{"compound": "pristine Ir(111)", "system": "surface Ir atom (bonded to H and 9 Ir; level with the adsorbate-free surface's top heavy atom; one of 4 alike) beside reacted SiH3(NiPr2) (split into C6H14NSi (on Ir) and 3 × H (on Ir)), surface coverage 0.98 nm⁻²", "method": "PBEsol ΔSCF on r2SCAN+rVV10 geometries", "remark": "its lab check passed, but had no case like this; other products may be lower", "Ir 4f7/2 binding energy (referenced to the Fermi level, calibrated to one measured line) [eV]": 60.39, "binding energy offset of the iridium 4f7/2 photoemission peak from the substrate's own peak [eV]": -0.42}